DFT results

HSE06@PBE predicts that 2H-lead(II) iodide has a theoretical smallest valence-to-conduction band gap at the same k-point of 2.792 eV. Measurements on it find a band gap of 2.53 eV (2H).
AM05 predicts that monoclinic Al2 Ga1 P3 (space group No. 9) (-1.5% biaxial strain in the (001) plane) has a theoretical smallest valence-to-conduction band gap at the same k-point of 1.831 eV.
PBE0@PBE predicts that tetragonal Ba4 O12 Sn1 Zr3 (space group No. 123) (-2% biaxial strain in the (001) plane) has a theoretical smallest valence-to-conduction band gap at the same k-point of 5.605 eV.
DFT-PBEsol gives rhombohedral Mg3 O8 Si2 Zn1 (space group No. 166) a theoretical smallest valence-to-conduction band gap at the same k-point of 3.448 eV.
DFT-PBE predicts that cubic Ba4 Hf1 O12 Zr3 (space group No. 229) (+2% biaxial strain in the (001) plane) has a theoretical smallest valence-to-conduction band gap at the same k-point of 3.149 eV.
PW91 predicts that tetragonal Al1 As4 Ga2 In1 (space group No. 115) (-2.4% uniaxial strain along [100]) (remark: doubtful: the gap is so narrow that the bands may be crossed or inverted) has a theoretical smallest valence-to-conduction band gap at the same k-point of 0.124 eV.
PBE0 gives orthorhombic ordered Hf0.5Ti0.5O2 (space group No. 47) (-0.75% uniaxial strain along [010]) a theoretical smallest valence-to-conduction band gap at the same k-point of 4.205 eV.
PBE+D3 predicts that cubic Rb3Bi (+1.5% uniaxial strain along [111]) (remark: doubtful: the gap is so narrow that the bands may be crossed or inverted) has a theoretical smallest valence-to-conduction band gap at the same k-point of 0.127 eV.
GLLB-SC gives trigonal ordered Sn0.2Si0.8C (space group No. 156) (-0.75% biaxial strain in the (0001) plane) a theoretical smallest valence-to-conduction band gap at the same k-point of 3.224 eV.
DFT-HSE06 gives trigonal Al1 Ge2 Sb1 Te5 (space group No. 156) a theoretical smallest valence-to-conduction band gap at the same k-point of 0.701 eV.
rev-vdW-DF2 gives MgSn2GeO4 (space group Cm) (at 1 GPa) a theoretical smallest valence-to-conduction band gap at the same k-point of 1.292 eV.
DFT-PBE gives monoclinic zinc metasilicate (space group No. 12) (+3% uniaxial strain along [010]) a theoretical smallest valence-to-conduction band gap at the same k-point of 2.738 eV.